Computed values

trigonal Tl2SrSb4Si4O20 (P-31m)
functional: rev-vdW-DF2
ρ: 4.77 g/cm^3

NiMn4O5 (R-3m), element: O
functional: harmonic phonons (r2SCAN+U, with PBEsol+U's Born charges)
single-axis r.m.s. atomic displacement √⟨u²⟩ of O at T = 0 K (r2SCAN with Hubbard U): 0.0567 Å
single-axis r.m.s. atomic displacement √⟨u²⟩ of O at T = 298 K (r2SCAN with Hubbard U): 0.077 Å

L10 CoPt (P4/mmm), double counting: fixed, bands: r2scan, kelvin: 600
functional: r2SCAN+DMFT at 600 K with a fixed double counting
resistivity change with the assumed scattering rate scaled by 0.1: 28 %
electronic thermal conductivity κe in the paramagnetic state at 600 K from DMFT: 42.1 W/m·K

monoclinic ordered SiTe0.5S0.5 (Cc)
functional: HSE06
calculated energy gap: 1.06 eV

cubic ordered Mg0.75Zn0.25O (Pm-3m)
functional: Boltzmann equation in r2SCAN
fraction of the phonon thermal conductivity carried by interband tunneling at 300 K (r2SCAN BTE): 3.00 %
ratio of κL in the most conductive direction to that in the least conductive at 300 K (Boltzmann transport, r²SCAN): 1.00
lattice thermal conductivity along the least conductive direction at 300 K (BTE, r2SCAN): 23.15 W/m·K
mean relative phonon linewidth at 300 K (BTE, r2SCAN): 1.50 %
avg. lattice thermal conductivity (LTC) at 300 K with the r2SCAN meta-GGA: 23.2 W/m·K

monoclinic (NF3)2·HF (C2)
functional: HSE06
calculated minimum direct energy gap: 8.88 eV

rhombohedral MnGe(BO3)2 (R-3), temperature: 300
functional: Boltzmann equation in PET-OMat, on a structure that the potential relaxed and DFT didn't
mean relative phonon linewidth at 300 K (BTE, machine-learning potential): 1.26 %
off-diagonal fraction κOD/κL at 300 K (phonon Boltzmann transport, MLFF): 2.68 %
four-phonon scattering fraction for heat-carrying phonons at 300 K (BTE, MLIP): 4.1 %
phonon MFP at 50% of cumulative κL at 300 K from the Boltzmann transport equation with an MLIP: 33.8 nm

tetragonal CuGa3As2Se2 (P-4m2)
functional: HISS
calculated Eg (HISS): 1.38 eV
calculated difference between the lowest direct and fundamental band gaps (E_dir − Eg) in HISS: 0.00 eV

rhombohedral LaY3C2S2 (R-3m)
functional: HSE06
calculated minimum direct energy gap: 0.15 eV
ρ: 5.09 g/cm^3
formation energy with respect to competing phases: 72 meV/atom

rhombohedral V2Be3Si (R-3m)
functional: r2SCAN
ΔHf: -0.46 eV atom⁻¹

trigonal Ti2NbTe6 (P-31m)
functional: r2SCAN+rVV10
net magnetic moment μ: 0.00 μ_B/atom

monoclinic Tl2AgGa3Al4S12 (P2_1), temperature: 300
functional: r2SCAN
lattice thermal conductivity along the c axis at 300 K (BTE, r2SCAN): 0.36 W/m·K

AlHSe (P42/mmc), temperature: 300, grain: 20
functional: HSE06
BTE-predicted c-direction phonon thermal conductivity κph at 300 K in HSE06: 12.90 W/m·K

Pt2GeO6 (Pnnm)
functional: r2SCAN
ΔHf: -1.00 eV atom⁻¹

RuOs2Al2Ge3 (P-4n2)
functional: r2SCAN
K0: 196 GPa

tetragonal CdSb2 (P4_12_12)
functional: r2SCAN+rVV10
shear modulus: 16 GPa
modulus of elasticity: 43 GPa

TlCu3In7Te12I (R3)
functional: r2SCAN+rVV10
volume per atom: 33.6 Å3/atom

K2LiAsO4 (P21/c)
functional: PBEsol
volume per atom: 15.9 Å3/atom

calciotantite (CaTa4O11)
functional: r2SCAN
ΔHf: -3.22 eV atom⁻¹

hexagonal CsTi2SbO6 (P6_3)
functional: r2SCAN with the gap of HSE06, with independent particles
film extinction coefficient at 193 nm: 1.20
optical constant n of the film at a wavelength of 193 nm: 2.32

orthorhombic LiAl2PN4 (Pmn2_1), temperature: 300
functional: r2SCAN
lattice thermal conductivity along the c axis at 300 K (BTE, r2SCAN): 79.84 W/m·K

yttrium aluminum garnet (YAG)
functional: r2SCAN
shear modulus: 113 GPa
modulus of elasticity: 283 GPa
observed: shear modulus 115.7 GPa (ceramic), Young's modulus 280 GPa (garnet, 300 K)

tetragonal NaBa2SiO4F (I4/mcm)
functional: r2SCAN
ΔHf: -3.07 eV atom⁻¹

scheelite hafnium germanate, temperature: 300
functional: r2SCAN+rVV10
phonon thermal conductivity κph in the direction where it is highest, from the Boltzmann equation with r2SCAN at 300 K: 14.38 W/m·K
isotope-pure κph at T = 300 K, averaged over directions (BTE, r2SCAN): 13.20 W/m·K
four-phonon contribution to the total scattering rate of heat-carrying phonons at 300 K (BTE, r2SCAN): 2.0 %
mean free path above which phonons carry half of the heat at 300 K (Boltzmann transport, r²SCAN): 59.9 nm
phononic thermal conductivity κph parallel to the crystallographic a axis at 300 K from the BTE at the r2SCAN level: 14.38 W/m·K
lattice thermal cond. κ_latt ∥ b (T = 300 K, r2SCAN, Boltzmann eq.): 14.38 W/m·K

tetragonal MgHgSi2As4 (I-4)
functional: r2SCAN+rVV10
shear modulus: 33 GPa
modulus of elasticity: 86 GPa

trigonal CaBiTe4 (P-3m1)
functional: r2SCAN
volume per atom: 34.9 Å3/atom

rhombohedral TlHoS2 (R-3m)
functional: r2SCAN+rVV10
ΔHf: -1.74 eV atom⁻¹

Ti3N5 (P4/mmm)
functional: PBEsol
net magnetic moment μ: 0.00 μ_B/atom

monoclinic IrSiS (P2_1/c), (11-1) facet
functional: r2SCAN
surface energy σ: 1.42 J m-2

trigonal BaPr2Se3 (P-3m1)
functional: r2SCAN+rVV10
remark: 4f levels left out
calculated energy gap: 0.00 eV

HfPdGe (F-43m)
functional: r2SCAN with the gap of HSE06, with independent particles
film extinction coefficient at 365 nm: 2.66
optical constant n of the film at a wavelength of 365 nm: 4.15

monoclinic Cd3Se2S (Cc)
functional: r2SCAN+rVV10
ΔHf: -0.74 eV atom⁻¹